Simulation summary

## near-interface N vacancy in SiO2/GaN(1-100), 6.2 Å deep in GaN, measured from interface 1, 4-fold coordinated by Ga
HSE06 results
remark: one site in one model
net spin moment (charge state +2): 1 μB
shortest distance across the vacancy, Ga-Ga (charge state +2): 3.47 Å
largest Hirshfeld spin of one atom, on Ga (charge state +2): 0.16 μB